Simulation summary

When an isolated pair of neutral Cs and Os atoms (lowest electronic state found, relative to the separate atoms) is calculated with scalar-relativistic CCSD(T) (remark: not checked against measurements), the interatomic potential energy U(r) at r = 1.1 Å is 214.7 eV.

When an isolated pair of neutral Tc and Sb atoms (lowest electronic state found, relative to the separate atoms) is calculated with scalar-relativistic ωB97M-V (remark: not checked against measurements), the interatomic potential energy U(r) at r = 0.35 Å is 8531.5 eV, the interatomic potential energy U(r) at r = 0.4 Å is 5862.0 eV, the interatomic potential energy U(r) at r = 0.45 Å is 4214.7 eV, the interatomic potential energy U(r) at r = 0.5 Å is 3132.2 eV, the interatomic potential energy U(r) at r = 0.6 Å is 1797.8 eV and the interatomic potential energy U(r) at r = 0.7 Å is 1034.0 eV.

We ran scalar-relativistic Hartree-Fock on an isolated system of one neutral tin atom and one neutral platinum atom (most stable electronic state found, E = 0 for the dissociated atoms) (remark: not checked against measurements) and found that its interatomic potential energy U(r) at r = 0.4 Å is 8495.3 eV, its interatomic potential energy U(r) at r = 0.45 Å is 5914.1 eV, its interatomic potential energy U(r) at r = 0.5 Å is 4257.0 eV, its interatomic potential energy U(r) at r = 0.6 Å is 2367.4 eV, its interatomic potential energy U(r) at r = 0.7 Å is 1365.5 eV and its interatomic potential energy U(r) at r = 0.8 Å is 809.0 eV.

We ran scalar-relativistic LDA on an isolated pair of neutral I and Re atoms (lowest electronic state found, relative to the separate atoms) (remark: not checked against measurements; lacks spin-orbit coupling, which matters here) and found that its interatomic potential energy U(r) at r = 2 Å is 0.294 eV, its interatomic potential energy U(r) at r = 2.2 Å is -2.347 eV and its interatomic potential energy U(r) at r = 2.4 Å is -3.088 eV.

We ran scalar-relativistic PBE0 on an isolated system of one neutral cobalt atom and one neutral barium atom (most stable electronic state found, E = 0 for the dissociated atoms) (remark: not checked against measurements) and found that its interatomic potential energy U(r) at r = 0.7 Å is 685.6 eV, its interatomic potential energy U(r) at r = 0.8 Å is 407.7 eV, its interatomic potential energy U(r) at r = 0.9 Å is 241.6 eV, its interatomic potential energy U(r) at r = 1 Å is 144.3 eV, its interatomic potential energy U(r) at r = 1.1 Å is 87.19 eV and its interatomic potential energy U(r) at r = 1.2 Å is 53.12 eV.

When an isolated system of one neutral indium atom and one neutral antimony atom (most stable electronic state found, E = 0 for the dissociated atoms) is calculated with scalar-relativistic LDA (remark: not checked against measurements), the interatomic potential energy U(r) at r = 1.4 Å is 46.27 eV, the interatomic potential energy U(r) at r = 1.5 Å is 29.58 eV, the interatomic potential energy U(r) at r = 1.6 Å is 18.65 eV, the interatomic potential energy U(r) at r = 1.8 Å is 6.603 eV, the interatomic potential energy U(r) at r = 2 Å is 1.286 eV and the interatomic potential energy U(r) at r = 2.2 Å is -0.902 eV.

When an isolated system of one neutral yttrium atom and one neutral niobium atom (most stable electronic state found, E = 0 for the dissociated atoms) is calculated with scalar-relativistic Hartree-Fock (remark: not checked against measurements), the interatomic potential energy U(r) at r = 0.8 Å is 499.3 eV, the interatomic potential energy U(r) at r = 0.9 Å is 317.9 eV, the interatomic potential energy U(r) at r = 1 Å is 204.6 eV, the interatomic potential energy U(r) at r = 1.1 Å is 131.8 eV, the interatomic potential energy U(r) at r = 1.2 Å is 85.92 eV and the interatomic potential energy U(r) at r = 1.3 Å is 56.25 eV.

We ran scalar-relativistic r²SCAN on an isolated system of one neutral aluminum atom and one neutral cobalt atom (most stable electronic state found, E = 0 for the dissociated atoms) (remark: not checked against measurements; r2SCAN's free Co atom has a configuration that isn't the lowest in CCSD(T)) and found that its interatomic potential energy U(r) at r = 0.8 Å is 147.7 eV, its interatomic potential energy U(r) at r = 0.9 Å is 87.74 eV, its interatomic potential energy U(r) at r = 1 Å is 52.70 eV, its interatomic potential energy U(r) at r = 1.1 Å is 32.00 eV, its interatomic potential energy U(r) at r = 1.2 Å is 19.83 eV and its interatomic potential energy U(r) at r = 1.3 Å is 12.48 eV.

When an isolated system of one neutral palladium atom and one neutral hafnium atom (most stable electronic state found, E = 0 for the dissociated atoms) is calculated with scalar-relativistic Hartree-Fock (remark: not checked against measurements; lacks spin-orbit coupling, which matters here), the interatomic potential energy U(r) at r = 1.8 Å is 3.986 eV, the interatomic potential energy U(r) at r = 2 Å is 0.844 eV and the interatomic potential energy U(r) at r = 2.2 Å is -0.202 eV.

We ran scalar-relativistic MP2 on an isolated system of one neutral tellurium atom and one neutral barium atom (most stable electronic state found, E = 0 for the dissociated atoms) (remark: not checked against measurements) and found that its interatomic potential energy U(r) at r = 1 Å is 341.4 eV, its interatomic potential energy U(r) at r = 1.1 Å is 231.0 eV, its interatomic potential energy U(r) at r = 1.2 Å is 160.2 eV, its interatomic potential energy U(r) at r = 1.3 Å is 112.9 eV, its interatomic potential energy U(r) at r = 1.4 Å is 80.14 eV and its interatomic potential energy U(r) at r = 1.5 Å is 56.75 eV.

When an isolated system of one neutral carbon atom and one neutral potassium atom (most stable electronic state found, E = 0 for the dissociated atoms) is calculated with scalar-relativistic ωB97M-V (remark: not checked against measurements), the interatomic potential energy U(r) at r = 0.8 Å is 73.05 eV, the interatomic potential energy U(r) at r = 0.9 Å is 43.49 eV, the interatomic potential energy U(r) at r = 1 Å is 26.38 eV, the interatomic potential energy U(r) at r = 1.1 Å is 16.49 eV, the interatomic potential energy U(r) at r = 1.2 Å is 10.71 eV and the interatomic potential energy U(r) at r = 1.3 Å is 7.211 eV.

When an isolated system of one neutral potassium atom and one neutral strontium atom (most stable electronic state found, E = 0 for the dissociated atoms) is calculated with scalar-relativistic MP2 (remark: not checked against measurements), the interatomic potential energy U(r) at r = 0.4 Å is 2568.9 eV, the interatomic potential energy U(r) at r = 0.45 Å is 1820.8 eV, the interatomic potential energy U(r) at r = 0.5 Å is 1328.2 eV, the interatomic potential energy U(r) at r = 0.6 Å is 771.3 eV, the interatomic potential energy U(r) at r = 0.7 Å is 487.9 eV and the interatomic potential energy U(r) at r = 0.8 Å is 321.3 eV.

When an isolated system of one neutral potassium atom and one neutral mercury atom (most stable electronic state found, E = 0 for the dissociated atoms) is calculated with scalar-relativistic Hartree-Fock (remark: not checked against measurements), the interatomic potential energy U(r) at r = 0.7 Å is 706.0 eV, the interatomic potential energy U(r) at r = 0.8 Å is 425.2 eV, the interatomic potential energy U(r) at r = 0.9 Å is 265.8 eV, the interatomic potential energy U(r) at r = 1 Å is 172.7 eV, the interatomic potential energy U(r) at r = 1.1 Å is 115.6 eV and the interatomic potential energy U(r) at r = 1.2 Å is 79.10 eV.

We ran scalar-relativistic PBE0 on an isolated pair of neutral P and Zn atoms (lowest electronic state found, relative to the separate atoms) (remark: not checked against measurements) and found that its interatomic potential energy U(r) at r = 0.5 Å is 875.3 eV, its interatomic potential energy U(r) at r = 0.6 Å is 504.2 eV, its interatomic potential energy U(r) at r = 0.7 Å is 283.7 eV, its interatomic potential energy U(r) at r = 0.8 Å is 164.1 eV, its interatomic potential energy U(r) at r = 0.9 Å is 99.60 eV and its interatomic potential energy U(r) at r = 1 Å is 63.31 eV.

When an isolated system of one neutral krypton atom and one neutral strontium atom (most stable electronic state found, E = 0 for the dissociated atoms) is calculated with scalar-relativistic r²SCAN (remark: not checked against measurements), the interatomic potential energy U(r) at r = 0.7 Å is 686.8 eV, the interatomic potential energy U(r) at r = 0.8 Å is 433.0 eV, the interatomic potential energy U(r) at r = 0.9 Å is 287.7 eV, the interatomic potential energy U(r) at r = 1 Å is 196.4 eV, the interatomic potential energy U(r) at r = 1.1 Å is 136.2 eV and the interatomic potential energy U(r) at r = 1.2 Å is 95.99 eV.

When an isolated system of one neutral lithium atom and one neutral cadmium atom (most stable electronic state found, E = 0 for the dissociated atoms) is calculated with scalar-relativistic r²SCAN (remark: not checked against measurements), the interatomic potential energy U(r) at r = 0.35 Å is 849.4 eV, the interatomic potential energy U(r) at r = 0.4 Å is 598.2 eV, the interatomic potential energy U(r) at r = 0.45 Å is 433.5 eV, the interatomic potential energy U(r) at r = 0.5 Å is 322.9 eV, the interatomic potential energy U(r) at r = 0.6 Å is 191.8 eV and the interatomic potential energy U(r) at r = 0.7 Å is 120.1 eV.

When an isolated pair of neutral N and V atoms (lowest electronic state found, relative to the separate atoms) is calculated with scalar-relativistic ωB97M-V (remark: not checked against measurements), the interatomic potential energy U(r) at r = 0.8 Å is 58.76 eV, the interatomic potential energy U(r) at r = 0.9 Å is 30.38 eV, the interatomic potential energy U(r) at r = 1 Å is 14.72 eV, the interatomic potential energy U(r) at r = 1.1 Å is 5.728 eV, the interatomic potential energy U(r) at r = 1.2 Å is 0.477 eV and the interatomic potential energy U(r) at r = 1.3 Å is -2.469 eV.

When an isolated system of one neutral germanium atom and one neutral krypton atom (most stable electronic state found, E = 0 for the dissociated atoms) is calculated with scalar-relativistic PBE0 (remark: not checked against measurements), the interatomic potential energy U(r) at r = 0.25 Å is 11642.8 eV, the interatomic potential energy U(r) at r = 0.3 Å is 7507.7 eV, the interatomic potential energy U(r) at r = 0.35 Å is 5016.8 eV, the interatomic potential energy U(r) at r = 0.4 Å is 3510.9 eV, the interatomic potential energy U(r) at r = 0.45 Å is 2506.5 eV and the interatomic potential energy U(r) at r = 0.5 Å is 1831.8 eV.

When an isolated system of one neutral krypton atom and one neutral rhodium atom (most stable electronic state found, E = 0 for the dissociated atoms) is calculated with scalar-relativistic MP2 (remark: not checked against measurements), the interatomic potential energy U(r) at r = 1 Å is 186.4 eV, the interatomic potential energy U(r) at r = 1.1 Å is 116.6 eV, the interatomic potential energy U(r) at r = 1.2 Å is 73.53 eV, the interatomic potential energy U(r) at r = 1.3 Å is 46.84 eV, the interatomic potential energy U(r) at r = 1.4 Å is 29.95 eV and the interatomic potential energy U(r) at r = 1.5 Å is 19.10 eV.

When an isolated pair of neutral Br and Au atoms (lowest electronic state found, relative to the separate atoms) is calculated with scalar-relativistic PBE0 (remark: not checked against measurements), the interatomic potential energy U(r) at r = 0.8 Å is 599.4 eV, the interatomic potential energy U(r) at r = 0.9 Å is 367.1 eV, the interatomic potential energy U(r) at r = 1 Å is 225.9 eV, the interatomic potential energy U(r) at r = 1.1 Å is 140.2 eV, the interatomic potential energy U(r) at r = 1.2 Å is 87.70 eV and the interatomic potential energy U(r) at r = 1.3 Å is 54.91 eV.

When an isolated system of one neutral sulfur atom and one neutral potassium atom (most stable electronic state found, E = 0 for the dissociated atoms) is calculated with scalar-relativistic LDA (remark: not checked against measurements), the interatomic potential energy U(r) at r = 0.45 Å is 962.6 eV, the interatomic potential energy U(r) at r = 0.5 Å is 723.0 eV, the interatomic potential energy U(r) at r = 0.6 Å is 439.8 eV, the interatomic potential energy U(r) at r = 0.7 Å is 289.3 eV, the interatomic potential energy U(r) at r = 0.8 Å is 194.8 eV and the interatomic potential energy U(r) at r = 0.9 Å is 126.5 eV.

We ran scalar-relativistic MP2 on an isolated pair of neutral Ar and Cr atoms (lowest electronic state found, relative to the separate atoms) (remark: not checked against measurements) and found that its interatomic potential energy U(r) at r = 2 Å is 1.755 eV, its interatomic potential energy U(r) at r = 2.2 Å is 0.868 eV, its interatomic potential energy U(r) at r = 2.4 Å is 0.465 eV, its interatomic potential energy U(r) at r = 2.6 Å is 0.268 eV, its interatomic potential energy U(r) at r = 2.8 Å is 0.159 eV and its interatomic potential energy U(r) at r = 3 Å is 0.092 eV.

When an isolated system of one neutral scandium atom and one neutral bismuth atom (most stable electronic state found, E = 0 for the dissociated atoms) is calculated with scalar-relativistic ωB97M-V (remark: not checked against measurements; lacks spin-orbit coupling, which matters here), the interatomic potential energy U(r) at r = 1.1 Å is 136.8 eV, the interatomic potential energy U(r) at r = 1.2 Å is 93.61 eV, the interatomic potential energy U(r) at r = 1.3 Å is 64.38 eV, the interatomic potential energy U(r) at r = 1.4 Å is 43.92 eV, the interatomic potential energy U(r) at r = 1.5 Å is 29.96 eV and the interatomic potential energy U(r) at r = 1.6 Å is 20.18 eV.

We ran scalar-relativistic ωB97M-V on an isolated pair of neutral S and Te atoms (lowest electronic state found, relative to the separate atoms) (remark: not checked against measurements) and found that its interatomic potential energy U(r) at r = 2.2 Å is -3.478 eV.

We ran scalar-relativistic r²SCAN on an isolated pair of neutral B and Mg atoms (lowest electronic state found, relative to the separate atoms) (remark: not checked against measurements) and found that its interatomic potential energy U(r) at r = 1.3 Å is 8.176 eV, its interatomic potential energy U(r) at r = 1.4 Å is 5.410 eV, its interatomic potential energy U(r) at r = 1.5 Å is 3.344 eV, its interatomic potential energy U(r) at r = 1.6 Å is 1.871 eV, its interatomic potential energy U(r) at r = 1.8 Å is 0.225 eV and its interatomic potential energy U(r) at r = 2 Å is -0.439 eV.

We ran scalar-relativistic Hartree-Fock on an isolated system of one neutral molybdenum atom and one neutral silver atom (most stable electronic state found, E = 0 for the dissociated atoms) (remark: not checked against measurements) and found that its interatomic potential energy U(r) at r = 1.3 Å is 59.07 eV, its interatomic potential energy U(r) at r = 1.4 Å is 40.81 eV, its interatomic potential energy U(r) at r = 1.5 Å is 28.21 eV, its interatomic potential energy U(r) at r = 1.6 Å is 19.63 eV, its interatomic potential energy U(r) at r = 1.8 Å is 9.691 eV and its interatomic potential energy U(r) at r = 2 Å is 4.505 eV.

When an isolated system of one neutral chromium atom and one neutral technetium atom (most stable electronic state found, E = 0 for the dissociated atoms) is calculated with scalar-relativistic MP2 (remark: not checked against measurements; less sure, as one determinant describes the pair poorly; far from CCSD(T), as second order isn't enough), the interatomic potential energy U(r) at r = 1.4 Å is 0.054 eV and the interatomic potential energy U(r) at r = 1.5 Å is -3.753 eV.

We ran scalar-relativistic PBE0 on an isolated system of one neutral hafnium atom and one neutral bismuth atom (most stable electronic state found, E = 0 for the dissociated atoms) (remark: not checked against measurements) and found that its interatomic potential energy U(r) at r = 1 Å is 346.8 eV and its interatomic potential energy U(r) at r = 1.1 Å is 224.2 eV.

When an isolated system of one neutral tungsten atom and one neutral mercury atom (most stable electronic state found, E = 0 for the dissociated atoms) is calculated with scalar-relativistic ωB97M-V (remark: not checked against measurements; lacks spin-orbit coupling, which matters here), the interatomic potential energy U(r) at r = 2 Å is 5.066 eV, the interatomic potential energy U(r) at r = 2.2 Å is 1.930 eV, the interatomic potential energy U(r) at r = 2.4 Å is 0.464 eV, the interatomic potential energy U(r) at r = 2.6 Å is -0.124 eV and the interatomic potential energy U(r) at r = 2.8 Å is -0.305 eV.

When an isolated system of one neutral rubidium atom and one neutral tungsten atom (most stable electronic state found, E = 0 for the dissociated atoms) is calculated with scalar-relativistic PBE0 (remark: not checked against measurements), the interatomic potential energy U(r) at r = 0.35 Å is 9290.9 eV, the interatomic potential energy U(r) at r = 0.4 Å is 6369.8 eV, the interatomic potential energy U(r) at r = 0.45 Å is 4495.1 eV, the interatomic potential energy U(r) at r = 0.5 Å is 3207.7 eV, the interatomic potential energy U(r) at r = 0.6 Å is 1680.2 eV and the interatomic potential energy U(r) at r = 0.7 Å is 951.7 eV.

When an isolated system of one neutral technetium atom and one neutral lead atom (most stable electronic state found, E = 0 for the dissociated atoms) is calculated with scalar-relativistic ωB97M-V (remark: not checked against measurements; lacks spin-orbit coupling, which matters here), the interatomic potential energy U(r) at r = 1.8 Å is 9.535 eV, the interatomic potential energy U(r) at r = 2 Å is 2.755 eV, the interatomic potential energy U(r) at r = 2.2 Å is -0.387 eV and the interatomic potential energy U(r) at r = 2.4 Å is -1.524 eV.

We ran scalar-relativistic MP2 on an isolated system of one neutral krypton atom and one neutral lanthanum atom (most stable electronic state found, E = 0 for the dissociated atoms) (remark: not checked against measurements) and found that its interatomic potential energy U(r) at r = 1 Å is 259.6 eV, its interatomic potential energy U(r) at r = 1.1 Å is 180.4 eV, its interatomic potential energy U(r) at r = 1.2 Å is 127.3 eV, its interatomic potential energy U(r) at r = 1.3 Å is 89.74 eV, its interatomic potential energy U(r) at r = 1.4 Å is 63.50 eV and its interatomic potential energy U(r) at r = 1.5 Å is 45.20 eV.